DFT results

* otherwise H-covered Si(001)-2×1, reaction PH2C(CH3)3(g) → PHC(CH3)3* + H* (dissociative adsorption) at neighbouring atoms of two dimers in one row (bare Si and bare Si), 2.36 nm² cell: transition-state theory on HSE06-D3(BJ)//r2SCAN+rVV10 (remark: r2SCAN+rVV10 missed its lab check on barriers) log k (base 10, s⁻¹) referenced to the adsorbed state, T = 400 °C 11.8, log k (base 10, s⁻¹) referenced to the adsorbed state, T = 600 °C 12.1, log k (base 10, s⁻¹) referenced to the adsorbed state, T = 800 °C 12.2, log k (base 10, s⁻¹) referenced to the adsorbed state, T = 1000 °C 12.3
* Si$_{0.5}$Ge$_{0.5}$(100) surface with OH on the Si atom and H on the Ge atom of every dimer, on alternating sides of the dimer row, etch step (*Ge)2(*GeH)Si(OH) + HF(g) + HF(g) → (*Ge)2(*GeH)SiF + HF(g) + H2O(g) (HF replacing OH, with a second HF as the proton's relay), Si center, neighbors before reaction O (1.66 Å), Ge (2.39 Å), Ge (2.39 Å) and Ge (2.46 Å), scission of the 1.66 Å bond, 1.22 nm² cell: transition-state theory on HSE06-D3(BJ)//r2SCAN+rVV10 with a ωB97M-V cluster correction (remark: r2SCAN+rVV10 missed its lab check on barriers; one random arrangement of the alloy) decadic logarithm of the barrier-crossing rate constant in s⁻¹ from the adsorbed state at 25 °C -2.3, decadic logarithm of the barrier-crossing rate constant in s⁻¹ from the adsorbed state at 250 °C 3.7, decadic logarithm of the barrier-crossing rate constant in s⁻¹ from the adsorbed state at 600 °C 6.8
* low-cristobalite SiO$_{2}$(101) with 4.9 single silanol groups per square nanometre, reaction O-SiMe3* + GaMe3 → O-GaMe2* + SiMe4 (inhibitor's displacement; following O-H* + SiMe3(NMe2) → O-SiMe3* + HNMe2; the grafted Si is bonded to one O of the surface), 1.63 nm² supercell: transition-state theory on HSE06-D3(BJ)//r2SCAN+rVV10 (remark: not checked against measurements) log k (base 10, s⁻¹) referenced to the adsorbed state, T = 100 °C -24.6, log k (base 10, s⁻¹) referenced to the adsorbed state, T = 200 °C -16.9, log k (base 10, s⁻¹) referenced to the adsorbed state, T = 300 °C -11.9, log k (base 10, s⁻¹) referenced to the adsorbed state, T = 400 °C -8.3
* amorphous Si3N4 with 4.3 NH2 and 4.3 NH per nm², reaction N-H* + Hf(NMe2)4 → N-Hf(NMe2)3* + HNMe2 (first ligand exchange), 1.16 nm² cell: transition-state theory on r2SCAN+rVV10 (remark: this method missed its lab check on barriers; a more strongly bound state lies off this path; its edge-sharing tetrahedra may be unusually reactive; one patch of a glass that a learned potential made) log k (base 10, s⁻¹) referenced to the adsorbed state, T = 100 °C 8.4, log k (base 10, s⁻¹) referenced to the adsorbed state, T = 200 °C 9.2, log k (base 10, s⁻¹) referenced to the adsorbed state, T = 300 °C 9.8, log k (base 10, s⁻¹) referenced to the adsorbed state, T = 400 °C 10.2
* beta-ZrF$_{4}$ (100), ligand transfer F* + Si(CH3)4 → CH3* + SiF(CH3)3, which hands CH3 to a top Zr atom (originally bonded to 6 F), 1.54 nm² supercell: transition-state theory on rev-vdW-DF2//r2SCAN+rVV10 (remark: r2SCAN+rVV10 missed its lab check on barriers; a lower path may exist) common logarithm of the elementary-step rate constant in s⁻¹ at 150 °C, referenced to the adsorbed state -6.1, common logarithm of the elementary-step rate constant in s⁻¹ at 250 °C, referenced to the adsorbed state -2.7, common logarithm of the elementary-step rate constant in s⁻¹ at 350 °C, referenced to the adsorbed state -0.5
* Si(001)-(2×1):H, reaction H* + H* → H2(g) (recombinative desorption) at the two atoms of one dimer (Si-H and C-H), 2.36 nm² supercell: transition-state theory on rev-vdW-DF2//r2SCAN+rVV10 (remark: r2SCAN+rVV10 missed its lab check on barriers) log10 k (k in s⁻¹) at 400 °C -7.4, log10 k (k in s⁻¹) at 600 °C -2.6, log10 k (k in s⁻¹) at 800 °C 0.4, log10 k (k in s⁻¹) at 1000 °C 2.5
* hydrogen-covered silicon (001)-2×1 surface with a single subsurface tin atom immediately under the reacting site, reaction H* + H* → H2(g) (recombinative desorption) at the two atoms of one dimer (Si-H and Si-H), 2.36 nm² supercell: transition-state theory on RPBE//r2SCAN+rVV10 (remark: r2SCAN+rVV10 missed its lab check on barriers) log10 k (k in s⁻¹) at 400 °C -4.4, log10 k (k in s⁻¹) at 600 °C -0.3, log10 k (k in s⁻¹) at 800 °C 2.3, log10 k (k in s⁻¹) at 1000 °C 4.1